First-principles data

Sc5NiGa4 (P4/mmm)
functional: r2SCAN meta-GGA
shortest Sc–Ni distance: 2.76 Å
shortest Sc–Ga distance: 2.88 Å

C19H14NP (P-1)
functional: r2SCAN+rVV10
shortest C–H distance: 1.08 Å
shortest C–N distance: 1.16 Å
nearest-neighbour C–C distance: 1.38 Å
shortest C–P distance: 1.82 Å

Mg2NbPt3Bi3 (Cc)
functional: r2SCAN meta-GGA
shortest Nb–Pt distance: 2.64 Å
shortest Pt–Bi distance: 2.77 Å
shortest Mg–Pt distance: 2.80 Å

MgTa2Rh3Sb3 (Cc)
functional: r2SCAN meta-GGA
shortest Ta–Rh distance: 2.57 Å
shortest Rh–Sb distance: 2.62 Å
shortest Mg–Rh distance: 2.75 Å

Ba2Ac2S5 (Cmce)
functional: r2SCAN+rVV10
shortest Ac–S distance: 2.94 Å
shortest Ba–S distance: 3.08 Å

CsSbCl4F2 (P42/m)
functional: r2SCAN+rVV10
shortest Sb–F distance: 1.94 Å
shortest Sb–Cl distance: 2.36 Å
shortest Cs–F distance: 3.19 Å

K3NaVCl6 (R-3c)
functional: r2SCAN+U+rVV10
shortest V–Cl distance: 2.51 Å
shortest Na–Cl distance: 2.79 Å
shortest K–Cl distance: 3.14 Å

ZnC (P-3m1)
functional: r2SCAN+rVV10
nearest-neighbour C–C distance: 1.43 Å
nearest-neighbour Zn–Zn distance: 2.48 Å

Fe3Rh (P4/mmm)
functional: r2SCAN meta-GGA
nearest-neighbour Fe–Fe distance: 2.50 Å
shortest Fe–Rh distance: 2.57 Å

MgZrIr2 (Fm-3m)
functional: r2SCAN meta-GGA
shortest Mg–Ir distance: 2.76 Å
shortest Zr–Ir distance: 2.76 Å

Sn3S4 (R-3m)
functional: r2SCAN+rVV10
shortest Sn–S distance: 2.62 Å

Na6HgBr6Cl2 (Fm-3m)
functional: r2SCAN+rVV10
shortest Hg–Br distance: 2.83 Å
shortest Na–Cl distance: 2.89 Å

Sr5Ca2 (C2/c)
functional: r2SCAN meta-GGA
shortest Sr–Ca distance: 4.08 Å
nearest-neighbour Sr–Sr distance: 4.17 Å

Sc2Cr4Al3C3 (C2/c)
functional: r2SCAN meta-GGA
shortest Cr–C distance: 1.97 Å
shortest Sc–C distance: 2.28 Å
nearest-neighbour Al–Al distance: 2.62 Å

RbLa3F10 (Fm-3m)
functional: r2SCAN meta-GGA
shortest La–F distance: 2.35 Å
shortest Rb–F distance: 2.96 Å

CaCuO2 (P2_1/m)
functional: r2SCAN meta-GGA
shortest Cu–O distance: 1.85 Å
shortest Ca–O distance: 2.25 Å